Computed values

[PBE+D3(BJ)] WMoS2Se2 in P3m1, neutral S-site vacancy (V_S) (site 4 of 4), supercell of 36 atoms: average outward displacement of the defect's nearest neighbors = -0.042 angstrom, maximum host-atom displacement = 0.043 angstrom
[DFT-PBEsol] InGaAlAs3 in Pm, neutral As-site vacancy (V_As) (site 2 of 6), supercell of 24 atoms: average outward displacement of the defect's nearest neighbors = -0.172 angstrom, maximum host-atom displacement = 0.871 angstrom
[DFT-PBEsol] MgCuSb in I-4m2, neutral Cu on the Sb site (Cu_Sb), biaxial ε_∥ = -1.5% on (001), 24 atoms/cell: average outward displacement of the defect's nearest neighbors = -0.002 angstrom, maximum host-atom displacement = 0.126 angstrom
[PBE+D3(BJ)] Mo2Se3Te in P3m1, neutral Te vacancy, 24-atom cell: average outward displacement of the defect's nearest neighbors = -0.077 angstrom, maximum host-atom displacement = 0.101 angstrom
[DFT-PBEsol] CdHgZn2S4 in P3m1, neutral Zn-site vacancy (V_Zn) (site 2 of 2), supercell of 32 atoms: average outward displacement of the defect's nearest neighbors = -0.034 angstrom, maximum host-atom displacement = 0.254 angstrom
[DFT (LDA)] SiSn in Imm2, neutral Sn-site vacancy (V_Sn) (site 3 of 3), supercell of 30 atoms: average outward displacement of the defect's nearest neighbors = -0.780 angstrom, maximum host-atom displacement = 2.520 angstrom
[DFT-PBE] Si2GeSn in R3m, neutral Sn-site vacancy (V_Sn), supercell of 52 atoms: average outward displacement of the defect's nearest neighbors = -0.542 angstrom, maximum host-atom displacement = 0.695 angstrom
[DFT-PBEsol] InGa2AlO6 in Cm, neutral O-site vacancy (V_O) (next to 2 Al, 1 Ga and 1 In), supercell of 30 atoms: average outward displacement of the defect's nearest neighbors = -0.020 angstrom, maximum host-atom displacement = 0.316 angstrom
[DFT-PBEsol] In4GaAs5 in Cm, neutral As-site vacancy (V_As) (site 2 of 5), supercell of 30 atoms: average outward displacement of the defect's nearest neighbors = -0.354 angstrom, maximum host-atom displacement = 0.451 angstrom
[DFT-PBEsol] Pt5TlSi in P4/mmm, neutral Tl-site vacancy (V_Tl), (001) biaxial strain ε = +2.25% (indexed on the ordered crystal's axes), 28 atoms per cell: average outward displacement of the defect's nearest neighbors = -0.077 angstrom, maximum host-atom displacement = 0.133 angstrom
[DFT (r2SCAN)] Ga5AlAs6 in P3m1, neutral Ga-site vacancy (V_Ga) (site 2 of 5), supercell of 36 atoms: average outward displacement of the defect's nearest neighbors = -0.155 angstrom, maximum host-atom displacement = 0.194 angstrom
[DFT-PBEsol] CoNi2Si6 in P-3m1, neutral Si-on-Ni antisite, 36-atom cell: average outward displacement of the defect's nearest neighbors = 0.096 angstrom, maximum host-atom displacement = 0.104 angstrom
[DFT-PBE] δ-MoN in P63mc, neutral N vacancy (site 2 of 2), 32-atom cell: average outward displacement of the defect's nearest neighbors = 0.029 angstrom, maximum host-atom displacement = 0.098 angstrom
[DFT-PBEsol] La5Sb3 in P63/mcm, neutral La-site vacancy (V_La) (5-fold site), supercell of 32 atoms: average outward displacement of the defect's nearest neighbors = 0.103 angstrom, maximum host-atom displacement = 0.151 angstrom
[DFT-PBE] WMo in Cmmm, neutral Mo-site vacancy (V_Mo), supercell of 32 atoms: average outward displacement of the defect's nearest neighbors = -0.018 angstrom, maximum host-atom displacement = 0.029 angstrom
[DFT-PBEsol] SiC in P63/mmc, neutral Si on the C site (Si_C), supercell of 36 atoms: average outward displacement of the defect's nearest neighbors = 0.176 angstrom, maximum host-atom displacement = 0.185 angstrom
[DFT-PBE] In4NP2As in R3m, neutral P-on-N antisite, 32-atom cell: average outward displacement of the defect's nearest neighbors = 0.232 angstrom, maximum host-atom displacement = 0.238 angstrom
[DFT-PBEsol] SiO2 in Fddd, neutral Si vacancy, 36-atom cell: average outward displacement of the defect's nearest neighbors = -0.083 angstrom, maximum host-atom displacement = 0.604 angstrom
[DFT-PBE] ZnGeO3 ilmenite, neutral Ge-site vacancy (V_Ge), supercell of 40 atoms: average outward displacement of the defect's nearest neighbors = 0.249 angstrom, maximum host-atom displacement = 0.466 angstrom
[rVV10] Ge3BrI5 in P3m1, neutral Ge vacancy (site 3 of 3), 36-atom cell: average outward displacement of the defect's nearest neighbors = -0.084 angstrom, maximum host-atom displacement = 0.126 angstrom
[DFT-PBEsol] TaMoN2 in P-6m2, neutral Mo on the Ta site (Mo_Ta), supercell of 36 atoms: average outward displacement of the defect's nearest neighbors = 0.010 angstrom, maximum host-atom displacement = 0.016 angstrom
[DFT (r2SCAN)] LaCuGa3 in I4mm, neutral Ga on the Cu site (Ga_Cu), supercell of 25 atoms: average outward displacement of the defect's nearest neighbors = 0.111 angstrom, maximum host-atom displacement = 0.135 angstrom
[DFT-PBEsol] KLuF4 in R-3m, neutral K-on-Lu antisite, 24-atom cell: average outward displacement of the defect's nearest neighbors = 0.281 angstrom, maximum host-atom displacement = 0.332 angstrom
[DFT (r2SCAN)] YScO3 in P-1, neutral Y-site vacancy (V_Y), supercell of 30 atoms: average outward displacement of the defect's nearest neighbors = 0.276 angstrom, maximum host-atom displacement = 1.155 angstrom